Calculated properties

When a (0001)-oriented ThAl₃ surface (P6₃/mmc) is calculated with r²SCAN, the work function is 3.83 eV.